{"compound": "a-Cr3Si", "system": "melt-and-quench model, FM starting guess for the moments", "method": "r2SCAN on PBEsol geometries", "remark": "from only one cell; some moments ended antiparallel, which may not be the lowest order; this functional tends to overestimate metals' moments; a learned potential made the glass", "mean on-site moment magnitude [μB]": 0.48, "largest atomic moment (magnitude) [μB]": 2.44}